LiAg2PS4 (I-42m) | HSE06 | theoretical least direct gap: 2.92 eV | theoretical band gap with spin-orbit coupling: 2.77 eV
C₂₀H₂₄N₆NiO₄ (P1̄) | r2SCAN+rVV10 shifted to the HSE06 gap | refractive index at long wavelengths: 1.83 | electronic permittivity: 3.35 | refractive index at 589 nm: 1.91 | birefringence at long wavelengths: 0.261 | birefringence at 589 nm: 0.339 | Abbe number: 11
BaSrNBr (R3m) | r2SCAN+rVV10 shifted to the HSE06 gap | onset of direct absorption at 1 per μm: 2.82 eV | theoretical onset above band gap: 0.11 eV | onset of direct absorption at 10 per μm: 3.42 eV | direct absorption at 589 nm: 0.00 per μm | efficiency of an ideal solar cell 0.5 μm thick by direct absorption: 6.4 %
HoNiSi₂ (Cmcm) | r2SCAN | nearest neighbours (Ni–Si): 2.24 Å | nearest neighbours (Ho–Si): 2.99 Å
RbAgMg2Br6 (C2/c) | r2SCAN+rVV10 | electrons per atom (filled shells, Rb 4p): 6.0 | band centre from the valence band top (filled shells, Rb 4p): -9.19 eV | electrons per atom (filled shells, Ag 4d): 9.9 | band centre from the valence band top (filled shells, Ag 4d): -1.65 eV | electrons per atom (filled shells, Br 4p): 5.7 | band centre from the valence band top (filled shells, Br 4p): -1.74 eV
anilite Cu₇S₄ | r2SCAN | mean interband ε2 from 800 to 2500 nm: 4.6
Li4Ba2SrAs4 (Immm) | HSE06 | theoretical least direct gap: 0.83 eV | theoretical band gap with spin-orbit coupling: 0.55 eV
CsCrVCl6 (P312) | r2SCAN+U+rVV10 | other spins edge below the valence band top: 2.32 eV | other spins edge above the conduction band bottom: 1.37 eV
SrCuAl (C2/m) | r2SCAN | plasma frequency: 3.68 eV | rms Fermi velocity: 5.09 ×10⁵ m/s | resistivity times mean free path: 20.0 ×10⁻¹⁶ Ω m² | lowest plasma frequency: 2.71 eV | highest plasma frequency: 4.27 eV | resistivity times mean free path along best axis: 15.4 ×10⁻¹⁶ Ω m²
Ba₂ZnNpO₆ (Fm3̄m) | r2SCAN | electron effective mass: 42.00 electron masses
YAlSi₂ (P3̄m1) | r2SCAN (remark: metallic, and in good metals electrons carry most of the heat) | electronic thermal conductivity by Wiedemann Franz at 300 K: 29 W/(m K) | bulk over shear modulus: 2.06 | longitudinal sound speed: 6.19 km/s | transverse sound speed: 3.36 km/s | mean sound speed: 3.75 km/s | Debye temperature: 414 K | minimum lattice thermal conductivity: 0.99 W/(m K)
SnBr₂ (Pnma) | r2SCAN+rVV10 | bulk modulus: 16 GPa
SiBrCl (Cc) | r2SCAN+SOC | valence spin splitting: 0.00 meV | conduction spin splitting: 0.00 meV
MgCoNiSn (F4̄3m) | r2SCAN | elastic constant (C11): 179 GPa | elastic constant (C12): 88.4 GPa | elastic constant (C44): 96.7 GPa
C₄H₁₆Cl₂CuN₄O₈ (P1̄) | r2SCAN+rVV10 | magnetic moment: 0.03 μB per atom
BaCu₂AlSe₄ (I222) | r2SCAN+rVV10 | nearest neighbours (Cu–Se): 2.33 Å | nearest neighbours (Al–Se): 2.38 Å | nearest neighbours (Ba–Se): 3.24 Å
YInSn2 (P4/mmm) | r2SCAN | permittivity at 633 nm (ε1): -18 | permittivity at 633 nm (ε2): 23
CoNiGa₂ (P4/mmm) | r2SCAN | magnetic moment: 0.29 μB per atom
natrochalcite-type NaNi₂H₃S₂O₁₀ | r2SCAN+U shifted to the HSE06 gap | refractive index at 589 nm (at 28° from c): 1.66 | refractive index at 589 nm (along b): 1.67 | refractive index at 589 nm (at 53° from a): 1.70
BaSr₄Au (C2/c) | r2SCAN | nearest neighbours (Sr–Au): 3.11 Å | nearest neighbours (Ba–Sr): 4.38 Å
KTl2V3F12 (R-3m) | r2SCAN+U | hole mass (in the ab plane): 4.2 m_e
CrO(OH) (Pmn21) | r2SCAN+U | quadrupole coupling size (H): 0.125 MHz | highest NQR line (H): 0.097 MHz
Cu₂ScS₃ (C2/m) | HSE06 | theoretical band gap: 0.00 eV
RbKAgBr₃ (P2₁/m) | r2SCAN+rVV10 | mean Bader basin volume (Rb): 28.5 Å³ | mean Bader basin volume (K): 21.2 Å³ | mean Bader basin volume (Ag): 22.5 Å³ | mean Bader basin volume (Br): 42.2 Å³